Calculated properties

BaIn2Se2Te2 in Cccm by r2SCAN+D3(BJ)-ATM => effective mass of electrons 0.36 m_0
Zr2Pt2Se7Te in P3m1, +0.5% uniaxial strain along [1-100] by r2SCAN+D3(BJ) => V/N 24.0 Å3/atom